DFT results

CdHg2S3 in P3m1, (11-20) surface, 4.2 Å film; DFT (PBEsol); CBM depth below vacuum: 4.21 eV
Te (0001) in P3₁21, trigonal, slab thickness = 10.0 Å; DFT (PBE); WF: 4.50 eV [lab value: Te (A8, P3121): work function = 4.76 eV (photoelectric)]
NaH in Fm-3m, Mg substituting for Na, 1 in 16; SCAN (remark: doubtful: it includes the strain energy of another functional's geometry); energy of substitution: 1.77 eV
MnP-type ZrTe (010) in Pnma, orthorhombic, slab thickness = 7.6 Å; WC; electronic density of states near the Fermi level (within about 0.2 eV): 0.652 states/eV per atom